Within RPBE//rev-vdW-DF2, the CH3–MoSi2(110) adsorption system (tetragonal substrate, molybdenum/silicon surface termination) (remark: the same calculation in rev-vdW-DF2 missed its lab check) is found to have an adsorption energy (negative if bound) of -1.48 eV and a formation energy (against CH4(g) and H2(g)) of 0.89 eV. Al(CH3)3 on F/Mo(321) at an F precoverage of 10.8 atoms/nm² (1.11 nm² of surface per periodic cell) was studied in RPBE//rev-vdW-DF2 (remark: the same calculation in rev-vdW-DF2 missed its lab check on clean surfaces; a pose with a barely broken bond is lower; an adsorbed state may be short-lived; it may split as it lands), where its adsorption energy (negative if bound) equals 0.28 eV. MoCl5 on chlorinated rutile TiO2(110) (2.6 terminal Cl and 2.6 bridging Cl per nm²) (molecularly adsorbed at 0.87 per nm²) was studied in ωB97M-V//r²SCAN+rVV10 (remark: not checked against measurements; depends on the slab's thickness), where its adsorption energy (negative if bound) equals -1.13 eV.